{"compound": "trigonal scandium oxysulfide (Sc₂O₂S)", "space_group": "P3̄m1", "system": "temperature: 300, carriers: holes, doping: 19", "method": "r²SCAN's bands with HSE06's correction to the gap (with spin-orbit coupling)", "calculated band-gap energy (incl. SOC) [eV]": 3.16}